A Si dangling bond (backed by two Si and one Ge, a model of the Pb1 centre) near the interface of SiO2 on fully strained Si0.75Ge0.25(001) (a∥ = a_Si) (1.0 Å into the Si0.75Ge0.25 from interface 1, total charge 0, reaction: Si-H + H′2 → Si-H′ + HH′) was studied in DFT-r2SCAN (remark: one path at one site in one model; the same calculation in HSE06 missed its lab check), where its reactant-state energy measured from the neutral passivated site and a gas-phase H2 molecule at infinite separation equals 0.11 eV, its transition-state energy relative to the isolated neutral passivated site and gas-phase H2 equals 2.64 eV and its product-state energy referenced to the isolated neutral passivated defect and gaseous H2 equals -0.03 eV.
a near-interface N dangling bond with two Si back bonds for Si3N4 on polar-oriented GaN (4.8 Å into the amorphous Si3N4 from interface 2, the N face, (000-1), of GaN against Si3N4, total charge 0, reaction: N-H + H′2 → N-H′ + HH′) was studied in r2SCAN+rVV10 (remark: one path at one site in one model; not checked against measurements), where its reactant-state energy measured from the neutral passivated site and a gas-phase H2 molecule at infinite separation equals 0.48 eV and its product-state energy referenced to the isolated neutral passivated defect and gaseous H2 equals 0.48 eV.
a near-interface Si dangling bond with two O and one Si back-bonds at SiO2 on Si(110) (1.4 Å into the amorphous SiO2 from interface 1, total charge 0, reaction: Si-H + H′2 → Si-H′ + HH′) was studied in DFT-HSE06 (remark: one path at one site in one model; this method missed its lab check), where its reactant-state energy measured from the neutral passivated site and a gas-phase H2 molecule at infinite separation equals 0.52 eV, its transition-state energy relative to the isolated neutral passivated site and gas-phase H2 equals 2.51 eV and its product-state energy referenced to the isolated neutral passivated defect and gaseous H2 equals 0.09 eV.
Within r2SCAN+rVV10, a C dangling bond (backed by three Si) near the interface of SiO2 on the polar faces of 4H-SiC (0.8 Å into the 4H-SiC from interface 2, the C face, (000-1), of 4H-SiC against SiO2, total charge 0, reaction: C-H + H′2 → C-H′ + HH′) (remark: one path at one site in one model; the same calculation in HSE06 missed its lab check) is found to have a reactant-state energy measured from the neutral passivated site and a gas-phase H2 molecule at infinite separation of -0.05 eV, a transition-state energy relative to the isolated neutral passivated site and gas-phase H2 of 3.51 eV and a product-state energy referenced to the isolated neutral passivated defect and gaseous H2 of -0.05 eV.
an N dangling bond (backed by three Ga) near the interface of Al2O3 on GaN(0001) (1.1 Å into the GaN from interface 2, the N face, (000-1), of GaN against Al2O3, total charge 0, reaction: N-H + H′2 → N-H′ + HH′) was studied in RPBE (remark: one path at one site in one model; not checked against measurements), where its reactant-state energy measured from the neutral passivated site and a gas-phase H2 molecule at infinite separation equals 1.48 eV, its transition-state energy relative to the isolated neutral passivated site and gas-phase H2 equals 3.24 eV and its product-state energy referenced to the isolated neutral passivated defect and gaseous H2 equals 1.48 eV.
Within r2SCAN+rVV10, a Ge2O≡Si• center near the interface of HfO2/SiO2 with Si0.75Ge0.25(001) coherently strained to Si (0.4 Å into the Si0.75Ge0.25 from interface 4, the lower (001) face of Si0.75Ge0.25 against SiO2, total charge 0, reaction: Si-H + H′2 → Si-H′ + HH′) (remark: one path at one site in one model; the reactants have a lower arrangement; the same calculation in HSE06 missed its lab check) is found to have a reactant-state energy measured from the neutral passivated site and a gas-phase H2 molecule at infinite separation of 0.41 eV.
Si DB with Si_2O backbonding near the interface of HfO2/SiO2/Si(001) (0.5 Å into the Si from interface 4, the lower (001) face of Si against SiO2, total charge 0, reaction: Si-H + H′2 → Si-H′ + HH′) was studied in DFT-HSE06 (remark: one path at one site in one model; the reactants have a lower arrangement; this method missed its lab check), where its reactant-state energy measured from the neutral passivated site and a gas-phase H2 molecule at infinite separation equals 0.52 eV.